First-principles data

r²SCAN gives Cr-doped Σ7 (21-30)[0001] symmetric tilt grain boundary of hcp Ru (solute concentration at the boundary of 1 atom/0.61 nm²) (remark: this method missed its lab check) a ΔE_seg for the most stable segregation site, bulk Ru substitutional reference (negative = attractive) of -0.44 eV. PBEsol (partly with r2SCAN force constants) + T-matrix and Boltzmann transport gives a phosphorus-on-nitrogen substitution in GaN (isotropic average, with 1e20 neutral defects per cm³) (remark: the same calculation in r2SCAN missed its lab check) a reduction in lattice thermal conductivity at room temperature of 33 % and a 300 K thermal resistivity rise due to defects of 2.2 m K/kW. ωB97M-V/SMD//B3LYP-D4 predicts that SiH2(OSiH3)-OSiH3 in an aqueous medium (reactant state, dash marks the bond to be attacked) has a Si-O Wiberg bond order (bond to the leaving group) of 0.73, an intrinsic atomic orbital partial charge on the central silicon atom of 1.41 e, an IAO charge on the leaving O of -1.02 e, a highest occupied molecular orbital (HOMO) energy of -10.707 eV and a LUMO eigenvalue (state may have diffuse character) of 0.926 eV. r2SCAN+rVV10 with HSE06 band edges gives a tin-on-antimony substitution in InSb (remark: this method missed its lab check) a most positive stable charge state of 0.00 e and a lowest value of q among the stable charge states of -1 e. ωB97M-V//ωB97X-D3(BJ) gives the gas-phase reaction HfCpCl3 + cyclo[NHSiH2NHSiH2] → Hf(cyclo[NSiH2NHSiH2])CpCl2 + HCl (second reactant: a molecular model of a silazane ring of two Si; surface modeled: silicon nitride) an Eckart tunnelling factor κ at 100 °C for the highest TS of 1, an Eckart tunnelling factor κ at 200 °C for the highest TS of 1, an Eckart tunnelling factor κ at 300 °C for the highest TS of 1 and an Eckart tunnelling factor κ at 400 °C for the highest TS of 1. r2SCAN-D4//ωB97X-D3(BJ) gives the gas-phase dissociative ionization e⁻ + SiHMeCl → SiMeCl + H⁺ + 2 e⁻ (remark: not checked against measurements) a thermodynamic energy threshold E_thr at 0 K of 16.27 eV. r2SCAN on r2SCAN+rVV10 geometries gives one He atom in Ga2O3 in non-crystalline form (remark: not checked against measurements; a learned potential made the glass) an activation energy for permeation, from the gas phase to the top of the easiest path through the glass (median of 5 cells) of 1.46 eV and a median E_a for diffusion (highest transition state on the easiest route through the glass vs. the most stable site, n = 5 cells) of 1.32 eV. GGA-PBEsol gives rocksalt-structured GaN with substitutional Sc at a cation fraction of 33.3% (cell and ions relaxed to zero stress, single Ga32Sc16N48 SQS cell) (remark: the same calculation in r2SCAN+rVV10 missed its lab check) a relative energy with respect to the wurtzite phase of 330.5 meV per formula unit. r²SCAN predicts that orthorhombic Pca2_1 Hf0.5Zr0.5O2 with Al and Ce on 12.5% and 6.25% of the cation sites and compensating V_O on 3.12% of the O sites (fully relaxed, one Hf13Zr13Al4Ce2O62 SQS, lowest unconstrained polarization switching pathway found for 32 f.u.) (remark: not checked against measurements) has an energy barrier to polarisation reversal, ΔE_b of 54.7 meV per formula unit. transition-state theory on HSE06-D3(BJ)//r2SCAN+rVV10 predicts that the reaction O-AlMe(OiPr)* + NH2 → O-Al(OiPr)(CH2)* + NH3 (hydrogen abstraction by a radical; following O-H* + AlMe2(OiPr) → O-AlMe(OiPr)* + CH4; the grafted Al is bonded to one O and one OH of the surface) on (101) surface of α-cristobalite SiO2 with 4.9 Q³ silanols per nm² (1.63 nm² surface cell) (remark: not checked against measurements; a lower path may exist; depends by tenths of an eV on whether the radical is hydrogen-bonded; depends on whether the radical takes a hydrogen bond) has a log10 of the pseudo-first-order rate constant (s⁻¹) for reaction of a free site with the gas at 1 Torr and 100 °C of 1.0, a log10 of the pseudo-first-order rate constant (s⁻¹) for reaction of a free site with the gas at 1 Torr and 200 °C of 1.5, a log10 of the pseudo-first-order rate constant (s⁻¹) for reaction of a free site with the gas at 1 Torr and 300 °C of 1.8 and a log10 of the pseudo-first-order rate constant (s⁻¹) for reaction of a free site with the gas at 1 Torr and 400 °C of 2.1. r2SCAN-D4//ωB97X-D3(BJ) gives ion-pair dissociation of gaseous CdI into Cd⁺ and I⁻ by electron impact (remark: not checked against measurements) a thermodynamic energy threshold E_thr at 0 K of 7.05 eV. ωB97M-V//r2SCAN+rVV10 predicts that SiH3(NiPr2) on an amorphous InGaZnO4 film surface with [OH] = 6.9 nm⁻² (non-dissociative adsorption, θ = 0.86 nm⁻²) (remark: not checked against measurements; one small patch, and a learned potential made the glass; the surface is metastable, as it has a lower form) has an adsorption energy (negative if bound) of -0.97 eV.